When a defect pair of a Ga vacancy and substitutional Sc on the Ga site in gallium nitride (GaN) (charge -1, spin 1, about Cs symmetry, nucleus: Ga with 4 N at 1.92 to 1.94 Å, 1.93 Å from the atom with the most spin, mean of 2 alike) is calculated with hybrid DFT (HSE06) (remark: the isotropic part lacks core polarization), the principal value of A(⁶⁹Ga) closest to zero is -45.0 MHz, the ⁶⁹Ga principal hyperfine coupling constant (second largest in magnitude) is -49.4 MHz and the largest-magnitude principal value of the ⁶⁹Ga hyperfine tensor is -50.9 MHz.